DFT results

| compound | space group | functional | remark | hole mass (harmonic mean over directions) [m_e] | experimental value |
|---|---|---|---|---|---|
| Hf2SnS2Se4 | Cm | rev-vdW-DF2 | doubtful: the gap is so narrow that the bands may be inverted | 0.267 | - |
| ZnSiP2 (zinc silicon phosphide) | C2 | GLLB-SC | - | 0.311 | ZnSiP2 (I-42d): hole mass 0.4 m_e (300 K, Hall effect) |
| CaAlGaB2O7 | R3c | r2SCAN | doubtful | 6.341 | - |
| CdPbHg2Zn2S6 | P1 | GLLB-SC | - | 0.650 | - |